First-principles data

With DFT-r2SCAN, we obtain for Sr2NiSeO6 (Fm-3m) a formation energy of -1.89 eV per atom.